Simulation summary

We ran r2SCAN+D3(BJ) on the point defect v_Al^0 (13-fold site) in Al6Zn2Rh in P31m (27 atoms/cell) and found that its density of states within about 0.4 eV of the Fermi level is 0.331 states/eV per atom. We ran SOGGA11 on Zn substituting for Pd (next to 2 Fe, 4 Pd and 6 Pt) in Fe2Pt5Pd5 in C2/m (1 in 15) and found that its density of states within about 0.4 eV of the Fermi level is 0.972 states/eV per atom, its spin polarisation near the Fermi level is -15.31 %, its net spin moment of the cell is 25.68 μB and its largest spin moment on one atom is 3.170 μB. When Ge5Si2C in Cmm2 is calculated with HSE03 (remark: doubtful), the density of states within about 0.4 eV of the Fermi level is 0.044 states/eV per atom. We ran LDA on the point defect v_O^0 in In2Y6NO in Fm-3m (40 atoms/cell) and found that its density of states within about 0.4 eV of the Fermi level is 0.544 states/eV per atom. We ran r2SCAN+SOC on the point defect Sr_Ca in ZnCuPdCa in R3m (site fraction 1/8) and found that its density of states within about 0.4 eV of the Fermi level is 0.395 states/eV per atom. When ScIr2NiB in P4/mmm is calculated with HISS, the density of states within about 0.4 eV of the Fermi level is 0.150 states/eV per atom. We ran AM05 on Al9CuNiPt4 in Cm and found that its density of states within about 0.4 eV of the Fermi level is 0.469 states/eV per atom. When Nb substituting for Zr in YZr2Pt9 in P4/mmm (1 in 4) is calculated with HSE, the density of states within about 0.4 eV of the Fermi level is 0.172 states/eV per atom. We ran r²SCAN on the point defect Sn_Ge (site 1 of 2) in La8Ge5Te in I-4 (site fraction 1/10) and found that its density of states within about 0.4 eV of the Fermi level is 0.697 states/eV per atom. We ran r²SCAN on the point defect Bi_i^0 in Bi4Hf5 in I4/m (27 atoms/cell) and found that its density of states within about 0.4 eV of the Fermi level is 0.744 states/eV per atom. When NiK2Br5 in P4/mmm is calculated with LDA, the density of states within about 0.4 eV of the Fermi level is 0.285 states/eV per atom. We ran rev-vdW-DF2 on the point defect v_Pt^0 in Sn3PtBa in I4mm (25 atoms/cell) and found that its density of states within about 0.4 eV of the Fermi level is 0.372 states/eV per atom.